Simulation summary

cubic Sn3C5 in P-43m
functional: r2SCAN
ρ: 6.655 g/cm^3
average distance from each atom to its closest neighbor: 1.862 Å
cell length a: 4.700 Å
average nearest-neighbor distance around C (CN = 4): 1.978 Å

triclinic BiSb7O14 in P1
functional: r2SCAN
ρ: 6.567 g/cm^3
average distance from each atom to its closest neighbor: 1.995 Å
cell length a: 6.554 Å
unit-cell edge length b: 7.418 Å
lattice parameter c: 7.434 Å
average nearest-neighbor distance around Bi (CN = 3): 2.217 Å

orthorhombic Ag21AlSn2 in Immm
functional: PBEsol
ρ: 10.28 g/cm^3
average distance from each atom to its closest neighbor: 2.853 Å
cell length a: 5.784 Å
unit-cell edge length b: 8.150 Å
lattice parameter c: 17.33 Å
average nearest-neighbor distance around Al (CN = 12): 2.839 Å

orthorhombic Co2PdCu3Sn2 in Fmmm
functional: PBEsol
ρ: 9.997 g/cm^3
average distance from each atom to its closest neighbor: 2.608 Å
cell length a: 7.644 Å
unit-cell edge length b: 7.698 Å
lattice parameter c: 14.73 Å
average nearest-neighbor distance around Co (CN = 12): 2.666 Å

Mo2W2Pd7Pt in Pmm2
functional: r2SCAN
ρ: 13.91 g/cm^3
average distance from each atom to its closest neighbor: 2.727 Å
cell length a: 2.757 Å
unit-cell edge length b: 3.944 Å
lattice parameter c: 16.47 Å
average nearest-neighbor distance around Pt (CN = 12): 2.769 Å

monoclinic ZrSnPtSe6 in Cm
functional: r²SCAN+rVV10
ρ: 6.642 g/cm^3
average distance from each atom to its closest neighbor: 2.592 Å
cell length a: 18.97 Å
unit-cell edge length b: 3.782 Å
lattice parameter c: 6.126 Å
conventional-cell β: 90.57 degrees

Sr4CuPd3 in Pm
functional: PBEsol
ρ: 4.793 g/cm^3
average distance from each atom to its closest neighbor: 2.810 Å
cell length a: 7.642 Å
unit-cell edge length b: 4.388 Å
lattice parameter c: 7.993 Å
conventional-cell β: 108.6 degrees

tetragonal Ca4Au6In2Al7Ga in I-42m
functional: r2SCAN
ρ: 7.322 g/cm^3
average distance from each atom to its closest neighbor: 2.709 Å
cell length a: 6.152 Å
lattice parameter c: 21.94 Å
average nearest-neighbor distance around Ga (CN = 4): 2.607 Å
average nearest-neighbor distance around Al (CN = 4): 2.619 Å